Calculated properties

At the r2SCAN-D4/SMD//B3LYP-D4 with no outer waters level, the aqueous conversion of [Ru(NH3)4(H2O)2]⁴⁺ (octahedral, triplet) to [Ru(NH3)4(H2O)3]⁴⁺ (capped trigonal prismatic, singlet) (balanced by liquid water) (remark: not checked against measurements) shows a standard free energy change ΔG° at 25 °C of 29.7 kJ/mol.
According to PBEsol on HSE06 geometries, an Au<sub>Ga</sub> center in beta-Ga<sub>2</sub>O<sub>3</sub> (charge +1, spin 1/2, on the Ga site with 6 O at a mean 2.00 Å, about C1 symmetry, nucleus: O with 2 Ga at 1.87 to 2.00 Å and 1 Au at 2.00 Å, 2.0 Å from the atom with the most spin) has an isotropic hyperfine interaction with the oxygen-17 nucleus of -12.3 MHz, an anisotropic ¹⁷O hyperfine coupling constant b (A∥ = a + 2b) of -5.67 MHz and a net unpaired spin inside the atomic Voronoi polyhedron of 0.032 electrons.
According to HSE06 (relaxed in HSE06), H interstitial in amorphous InGaZnO<sub>4</sub> (cooling rate 3 K/ps) (remark: a learned potential made the glass; the activation energy is too high, to judge by measurements) has a σ(E<sub>m</sub>) for long-range migration from the deepest site, over samples, q = +1 of 0.08 eV.
At the HSE06 ΔSCF on r2SCAN+rVV10 geometries level, an N atom (in C7H12HfN; bonded to 2 C and Hf; accepting an H bond from O) of the adsorbed product of the step O-Hf(C5H5)(NMe2)2* + H2 → O-HfH(C5H5)(NMe2)* + HNMe2 (earlier: HfCp(NMe2)3 binds at O-H and loses NMe2 as HNMe2) on α-cristobalite SiO<sub>2</sub>(101) slab with single (Q3) silanols at a coverage of 4.9 nm⁻² (coverage 0.61 × 10¹⁴ cm⁻²) (remark: not checked against measurements; the product may have lower forms) shows a core-level shift of N 1s, referenced to N bonded to 2 C and Hf in isolated HfCp(NMe2)3, mean of 3 such atoms of 0.89 eV.
At the RPBE//r2SCAN+rVV10 level, the reaction Mg* + Zn(CH3)2(g) → [1 Zn in Mg's place]* + Mg(CH3)2(g) at a top Mg atom (originally bonded to 5 O) on clean MgO(100) (surface area of 1.41 nm² per cell) (remark: not checked against measurements) shows a reaction energy of the conversion of 3.02 eV.
According to r²SCAN, V<sub>Ge</sub>-In<sub>Ge</sub> in Ge (using measured cell parameters, net charge -1) (remark: such values missed their lab check; the ground state's spin is unsure; one k-point can split like atoms by about 0.3 eV) has an initial-state Ge 2p core-level binding-energy shift relative to the perfect crystal, averaged over 2 atoms 2.8 Å from the defect center of -0.65 eV, an initial-state Ge 2p core-level binding-energy shift relative to the perfect crystal, averaged over 4 atoms 2.9 Å from the defect center of -0.26 eV, an initial-state chemical shift of the germanium 2p binding energy with respect to the defect-free host, averaged over 4 atoms 4.2 Å from the defect centre (3rd of 3 environments at that distance in descending order of value) of -0.42 eV, an initial-state chemical shift of the germanium 2p binding energy with respect to the defect-free host, averaged over 2 atoms 4.2 Å from the defect centre (2nd of 3 environments at that distance in descending order of value) of -0.36 eV, an average Ge 2p BE shift vs. the defect-free crystal in the initial-state approximation (3 atoms 4.2 Å from the defect centre, highest-valued of 3 groups at this distance) of -0.28 eV and an average initial-state Ge 2p core-level shift (CLS, binding-energy scale) from pristine bulk for 2 atoms in the shell 4.9 Å from the defect center, lower in value of the shell's 2 environments of -0.21 eV.
At the binary-encounter-Bethe (BEB) theory on G0W0 levels//ωB97X-D3(BJ) level, gaseous BH(NH2) (name: amidohydridoboron) (remark: not checked against measurements) shows a total ionisation cross section σ<sub>ion</sub> for 70 eV electrons of 5.26 Å², a total ionisation cross section σ<sub>ion</sub> for 100 eV electrons of 5.06 Å², a total ionisation cross section σ<sub>ion</sub> for 200 eV electrons of 3.96 Å², a total ionisation cross section σ<sub>ion</sub> for 500 eV electrons of 2.30 Å² and a total ionisation cross section σ<sub>ion</sub> for 1000 eV electrons of 1.39 Å².
According to LC-ωPBE-D3(BJ)/SMD//B3LYP-D4, breaking of the Si-O bond of Si(OH)<sub>2</sub>F-OH by HF and H<sub>3</sub>PO<sub>4</sub> together in aqueous medium (explicit solvation by 3 extra waters, 1 molar etchant in preassociated form, associative channel) (remark: this method missed its lab check) has a Gibbs free energy of the product complex relative to the separated reactants at 25 °C of 1.7 kJ/mol.
According to r2SCAN molecular dynamics, a recoiling In atom in ordered In<sub>0.5</sub>Ga<sub>0.5</sub>As (CuAu-type ordered zincblende, As_4 first-neighbour shell, 144 atoms, T = 0 K, direction about 3° from [001] and 50° to the closest bond, passing 2.0 Å from the As atom 1.7 Å ahead, one MD run with a 18.8 eV recoil) has a PKA displacement magnitude Δr(t = 74.12 fs) of 3.40 angstrom, a PKA displacement magnitude Δr(t = 112.09 fs) of 4.11 angstrom, a PKA displacement magnitude Δr(t = 166.35 fs) of 4.11 angstrom, a PKA displacement magnitude Δr(t = 254.4 fs) of 3.97 angstrom, a PKA displacement magnitude Δr(t = 375.89 fs) of 3.96 angstrom and a PKA displacement magnitude Δr(t = 563.39 fs) of 4.26 angstrom.
According to PBEsol on HSE06 geometries, Fe<sub>Ga</sub>-Ca<sub>Ga</sub> in GaN (charge 0, spin 2, about Cs symmetry, nucleus: Ga with 4 N at 1.93 to 1.98 Å, 3.13 Å from the atom with the most spin, mean of 2 alike) has a ⁶⁹Ga nuclear quadrupole coupling eQV_zz/h of 13.0 MHz and a net unpaired spin inside the atomic Voronoi polyhedron of 0.008 electrons.
According to RPBE//r2SCAN+rVV10, the reaction Zr* + 4 F* + 4 C2H6(g) → Zr vacancy + Zr(C2H5)4(g) + 4 HF(g) at a top Zr atom (originally bonded to 6 F) on β-ZrF<sub>4</sub> (-111) surface (surface area of 1.80 nm² per cell) (remark: r2SCAN+rVV10 missed its lab check on which materials etch) has an overall reaction energy, normalised to the number of atoms removed of 10.87 eV.
At the DD-PBE0 on HSE06 geometries level, Zr<sub>Hf</sub>-Si<sub>Hf</sub> in monoclinic HfO<sub>2</sub> (P2<sub>1</sub>/c, monoclinic) (charge -1, spin 1/2, about C1 symmetry, nucleus: O with 3 Hf at 2.05 to 2.15 Å, 2.75 Å from the atom with the most spin) shows an isotropic hyperfine interaction with the oxygen-17 nucleus of -29.5 MHz, an anisotropic ¹⁷O hyperfine coupling constant b (A∥ = a + 2b) of -2.97 MHz, a ¹⁷O quadrupolar coupling constant C<sub>Q</sub> of -0.87 MHz and a net unpaired spin inside the atomic Voronoi polyhedron of 0.036 electrons.
According to HSE, an adatom of F on free-standing monolayer 2H-WTe2 (remark: such values missed their lab check) has a charge-state transition level (+/-) referenced to the VBM of 0.49 eV, a charge-state transition level (+/-) under the CBM of 1.03 eV and an ε(+1/-1) − E<sub>vac</sub> of -4.50 eV.
At the r2SCAN+rVV10 level, the band of the antisymmetric Mo-N stretch of NH bonded to three Mo (the higher in wavenumber of 2 such; one mode per cell) at the reacting site after the step NH2* → NH* + H* (earlier: NH2 is adsorbed alone) on clean Mo(110) surface (in-plane cell area of 1.1 nm²) (remark: the product may have lower forms) shows a bond length averaged over the stretching bonds of 2.092 angstrom and a bond-parallel Cartesian force constant k<sub>∥</sub> between the two bonded atoms of 7.6 eV/Å².
According to r2SCAN+rVV10, a surface Si atom (bonded to 2 O and N, and to O of the adsorbate; 1.7 Å below the adsorbate-free surface's top heavy atom) beside reacted O3 (split into O2 (on Si) and H2NO (with NH2 from the slab, with no bond to the surface)) on amorphous Si<sub>2</sub>N<sub>2</sub>O slab with 1.7 NH<sub>2</sub>/nm², 3.4 OH/nm² and 3.4 NH/nm² on its surface (coverage 0.85 × 10¹⁴ cm⁻²) (remark: one small patch, and a learned potential made the glass; the surface is metastable, as it has a lower form; other products may be lower) has a min. Si-O bond distance of 1.62 angstrom, a max. Si-O bond distance of 1.63 angstrom, a bond distance R(Si–N) of 1.71 angstrom and a substrate–adsorbate bond distance d(Si–O) of 1.68 angstrom.
At the HSE level, a Li<sub>Y</sub> center in YAG (Y<sub>3</sub>Al<sub>5</sub>O<sub>12</sub>) shows an emission linewidth at room temperature for electron capture by the -1 charge state of 0.74 eV.
According to LC-ωPBE-D3(BJ)/SMD//B3LYP-D4, aqueous Zr-O scission with H<sub>3</sub>PO<sub>4</sub> as the etching species (Zr(OH)<sub>3</sub>-OZr(OH)<sub>3</sub> cluster for ZrO<sub>2</sub>) (+3 explicit H₂O, c(etchant) = 1 mol/L, metal first coordinates the entering group, alternative to the most favorable path found) (remark: this method missed its lab check; the metal has fewer neighbors than in many solids, so may react far more easily than its film; the metal may hold too few waters; ωB97M-V's barriers on metals are below measured ones; forms with a further bridge, which can be much lower, were left out) has a Gibbs energy of activation at 25 °C taken as the largest increase from the reactants or any preceding minimum of 58.3 kJ/mol.
According to PBEsol on HSE06 geometries, a Pt<sub>Ti</sub> center in tetragonal SrTiO<sub>3</sub> (charge -1, spin 1/2, about C1 symmetry, nucleus: O with 1 Ti at 1.92 Å, 1 Pt at 2.00 Å and 4 Sr at 2.63 to 2.90 Å, 2.0 Å from the atom with the most spin) (remark: some of the distortion may be the host's own) has an isotropic hyperfine interaction with the oxygen-17 nucleus of -11.3 MHz, an anisotropic ¹⁷O hyperfine coupling constant b (A∥ = a + 2b) of -2.45 MHz, a ¹⁷O quadrupolar coupling constant C<sub>Q</sub> of -5.75 MHz and a net unpaired spin inside the atomic Voronoi polyhedron of 0.015 electrons.
According to G0W0@ωB97X-D3(BJ)//ωB97X-D3(BJ), gaseous CH2=CF (name: 1-fluorovinyl radical) (remark: not checked against measurements) has an ionization energy of occupied level 7, counted from the highest, degenerate levels grouped of 17.4 eV, an ionization energy of occupied level 8, counted from the highest, degenerate levels grouped of 17.5 eV, an ionization energy of occupied level 9, counted from the highest, degenerate levels grouped of 18.1 eV, an ionization energy of occupied level 10, counted from the highest, degenerate levels grouped of 20.9 eV, an ionization energy of occupied level 11, counted from the highest, degenerate levels grouped of 25.1 eV and an ionization energy of occupied level 12, counted from the highest, degenerate levels grouped of 39.3 eV.
According to r2SCAN with HSE06 band edges, a W<sub>Zr</sub> center in zircon-type ZrSiO<sub>4</sub> (remark: spin-orbit coupling matters here, and is left out; less sure for a partly filled d or f shell; the carriers may be the host's own; a charge may not be stable; the host's gap may be too narrow) has a charge-state transition level (0/-) referenced to the VBM of 5.93 eV and a charge-state transition level (0/-) under the CBM of 0.52 eV.
According to r2SCAN+rVV10//rev-vdW-DF2, adsorbed WF<sub>6</sub> on tetragonal WSi<sub>2</sub>(112) (Si termination, 18.5 W/nm² preadsorbed) (in-plane cell area 1.24 nm²) (remark: the same calculation in rev-vdW-DF2 missed its lab check on clean surfaces; an adsorbed state may be short-lived; it may split as it lands; the layer is metastable; it binds differently on the clean surface) has a ΔΔE_ads vs. clean surface (positive = weaker binding) of -4.23 eV.
According to optB88-vdW//rev-vdW-DF2, the reaction 7/6 [Al(N(CH3)2)3]2(g) + TiI4(g) → TiAl(s) + 4/3 AlI3(g) + 7/2 HN(CH3)2(g) + 7/2 CH3NCH2(g) (remark: this method missed its lab check, putting depositions too far uphill) has an electronic energy change of the reaction, ΔE of 8.79 eV, a reaction Gibbs energy at 200 °C with all gaseous species at partial pressures of 1 bar of 3.33 eV, a reaction Gibbs energy at 300 °C with all gaseous species at partial pressures of 1 bar of 2.28 eV and a reaction Gibbs energy at 400 °C with all gaseous species at partial pressures of 1 bar of 1.24 eV.
At the PBEsol ΔSCF on r2SCAN+rVV10 geometries level, a C atom (in CH3; bonded to 3 H, and to 2 Cu of the surface) of the adsorbed product of the step AlMe3 → AlMe2* + Me* on clean Cu(100) surface (coverage 0.99 × 10¹⁴ cm⁻²) (remark: not checked against measurements; the product may have lower forms) shows a vacuum-referenced C 1s BE shift (adsorbate-free substrate's work function added) from the vapor-phase AlMe3 value for C with bonds to 3 H and Al of -1.44 eV.
According to ωB97X-D3(BJ), the complex between the products RuH<sub>2</sub>(O)F<sub>2</sub> and HF of the gas-phase RuH(O)F<sub>3</sub> + H<sub>2</sub> protolysis (singlet state) has a length of the Ru–F bond that is cleaved in the reaction of 3.47 angstrom, a MBO of the Ru–F bond that breaks in the reaction of 0.03, a H···H separation for the bond broken by the reaction of 2.32 angstrom, a Mayer bond order of the hydrogen–hydrogen bond that breaks during the reaction of 0.00, a r(Ru–H) for the bond made in the reaction of 1.57 angstrom and a Mayer bond index of the Ru-H bond that the reaction creates of 0.86.